Ba3Al2P4 [C2/c, No. 15], at T = 600 K by r2SCAN+rVV10 => frequency below which phonons contribute 50% of κL 33 cm⁻¹, frequency below which phonons contribute 90% of κL 131 cm⁻¹
BeP2N4 [R-3], at 300 K by DFT (r2SCAN) => frequency below which phonons contribute 50% of κL 123 cm⁻¹, frequency below which phonons contribute 90% of κL 252 cm⁻¹
CoMnSc2O6 [P21/c], at 300 K by r2SCAN+U => frequency below which phonons contribute 50% of κL 80 cm⁻¹, frequency below which phonons contribute 90% of κL 294 cm⁻¹
BaMo2(P2O7)2 [C2/c, No. 15], at T = 600 K by r2SCAN+U => frequency below which phonons contribute 50% of κL 59 cm⁻¹, frequency below which phonons contribute 90% of κL 275 cm⁻¹
YBr3 (yttrium tribromide) [R-3, No. 148], at T = 300 K by r2SCAN+rVV10 => frequency below which phonons contribute 50% of κL 28 cm⁻¹, frequency below which phonons contribute 90% of κL 88 cm⁻¹
SrCa2Sb2 [P-3m1], at 600 K by r2SCAN+rVV10 => frequency below which phonons contribute 50% of κL 46 cm⁻¹, frequency below which phonons contribute 90% of κL 83 cm⁻¹
SrAl2O4 [P21], at 600 K by DFT (r2SCAN) => frequency below which phonons contribute 50% of κL 57 cm⁻¹, frequency below which phonons contribute 90% of κL 424 cm⁻¹
InSiS3 [P-31m, No. 162], at T = 600 K by r2SCAN+rVV10 => frequency below which phonons contribute 50% of κL 37 cm⁻¹, frequency below which phonons contribute 90% of κL 87 cm⁻¹
D03 Ta3W [Fm-3m, No. 225], at T = 600 K by DFT (r2SCAN) => frequency below which phonons contribute 50% of κL 109 cm⁻¹, frequency below which phonons contribute 90% of κL 150 cm⁻¹
sigma-phase Ta2Al, at T = 600 K by DFT (r2SCAN) => frequency below which phonons contribute 50% of κL 72 cm⁻¹, frequency below which phonons contribute 90% of κL 125 cm⁻¹
hexagonal tungsten silicide [P6222, No. 180], at T = 600 K by DFT (r2SCAN) => frequency below which phonons contribute 50% of κL 90 cm⁻¹, frequency below which phonons contribute 90% of κL 235 cm⁻¹
CdAl4O7 [C2/c, No. 15], at T = 300 K by DFT (r2SCAN) => frequency below which phonons contribute 50% of κL 65 cm⁻¹, frequency below which phonons contribute 90% of κL 304 cm⁻¹
Sr5Sn2As6 [Pbam, No. 55], at T = 300 K by r2SCAN+rVV10 => frequency below which phonons contribute 50% of κL 40 cm⁻¹, frequency below which phonons contribute 90% of κL 100 cm⁻¹
Ba3Al2As4 [Pnma], at 300 K by r2SCAN+rVV10 => frequency below which phonons contribute 50% of κL 30 cm⁻¹, frequency below which phonons contribute 90% of κL 90 cm⁻¹
Sr6MgRu2O12 [C2/m], at 300 K by DFT (r2SCAN) => frequency below which phonons contribute 50% of κL 53 cm⁻¹, frequency below which phonons contribute 90% of κL 246 cm⁻¹
SrNi2(PO4)2 [P-1, No. 2], at T = 300 K by r2SCAN+U => frequency below which phonons contribute 50% of κL 57 cm⁻¹, frequency below which phonons contribute 90% of κL 157 cm⁻¹
La3AlCrS7 [P21, No. 4], at T = 600 K by DFT (r2SCAN) => frequency below which phonons contribute 50% of κL 31 cm⁻¹, frequency below which phonons contribute 90% of κL 82 cm⁻¹
AgCoPdO4 [Imma], at 600 K by r2SCAN+U => frequency below which phonons contribute 50% of κL 78 cm⁻¹, frequency below which phonons contribute 90% of κL 318 cm⁻¹
Cu2ZnSnS4 (copper zinc tin sulphide) [Pmn21, No. 31], at T = 300 K by DFT (r2SCAN) => frequency below which phonons contribute 50% of κL 39 cm⁻¹, frequency below which phonons contribute 90% of κL 73 cm⁻¹
Rb3CrCl6 [R-3c], at 300 K by r2SCAN+U+rVV10 => frequency below which phonons contribute 50% of κL 24 cm⁻¹, frequency below which phonons contribute 90% of κL 70 cm⁻¹
Ca4MgSi2N6 [Fddd], at 300 K by DFT (r2SCAN) => frequency below which phonons contribute 50% of κL 144 cm⁻¹, frequency below which phonons contribute 90% of κL 401 cm⁻¹
Cu2Mn3O8 [C2/m, No. 12], at T = 300 K by r2SCAN+U => frequency below which phonons contribute 50% of κL 78 cm⁻¹, frequency below which phonons contribute 90% of κL 215 cm⁻¹
Ca2Ag3TaO6 [C2/m, No. 12], at T = 300 K by DFT (r2SCAN) => frequency below which phonons contribute 50% of κL 38 cm⁻¹, frequency below which phonons contribute 90% of κL 196 cm⁻¹
Y4C7 [P21/c], at 300 K by DFT (r2SCAN) => frequency below which phonons contribute 50% of κL 71 cm⁻¹, frequency below which phonons contribute 90% of κL 170 cm⁻¹